Calculations on MgGa$_{6}$Al (P4/mmm, no. 123) with r2SCAN yield a Ga-4s N(E$_{F}$) per eV per Ga atom of 0.10, a Ga-4p N(E$_{F}$) per eV per Ga atom of 0.25 and an Al-3p N(E$_{F}$) per eV per Al atom of 0.19.
With r²SCAN+U, we obtain for Cu9V4O18Cl2 (P-1) a spin splitting between the valence band edges of 0.31 eV and a width of the fully spin-polarized energy window above the CBM of 0.04 eV.
With r2SCAN, we obtain for SrNi$_{2}$Cu (R3m, no. 160) a 3d-projected electron count per Ni site in the occupied bands of 9.0, a nickel 3d band centre (filled states only, Fermi level at zero) of -1.69 eV, a 3d-projected electron count per Cu site in the occupied bands of 9.8 and a copper 3d band centre (filled states only, Fermi level at zero) of -3.13 eV.
Calculations on CsKLiH3 (P21/m) with r2SCAN yield an electron DOS effective mass of 1.1 m0, an effective density of states for electrons at room temperature of 3.1e+19 cm^-3, a ΔE to next CB of 0.46 eV, a hole effective mass of 4.1 m0, a hole DOS mass m$_{dh}$ of 4.7 m0 and an effective DOS N$_{v}$ (T = 300 K) of 2.6e+20 cm^-3.
With r²SCAN+U+rVV10, we obtain for Cs$_{2}$MnGeBr$_{6}$ (Fm-3m, no. 225) an average atomic basin volume of cesium from Bader analysis of 37.9 Å^3, an average atomic basin volume of manganese from Bader analysis of 12.1 Å^3, an average atomic basin volume of germanium from Bader analysis of 16.9 Å^3 and an average atomic basin volume of bromine from Bader analysis of 36.2 Å^3.
With r2SCAN, we obtain for TiV$_{5}$Mo$_{6}$ (Immm, no. 71) a 3d-projected electron count per Ti site in the occupied bands of 2.9, a titanium 3d band centre (filled states only, Fermi level at zero) of -1.54 eV, a 3d-projected electron count per V site in the occupied bands of 3.9, a vanadium 3d band centre (filled states only, Fermi level at zero) of -1.56 eV, a 4d-projected electron count per Mo site in the occupied bands of 5.4 and a molybdenum 4d band centre (filled states only, Fermi level at zero) of -2.05 eV.
With r²SCAN+U, we obtain for AgCoO$_{3}$ (P-1, no. 2) a minimum Co–O interatomic distance of 1.87 Å and a minimum Ag–O interatomic distance of 2.00 Å.
Calculations on BaSr$_{3}$Ni (Pmn2$_{1}$, no. 31) with r²SCAN+rVV10 yield a (ρλ)_max (worst transport axis) of 73.3 ×10⁻¹⁶ Ω m² and a spin polarization P of the electric current of -30 %.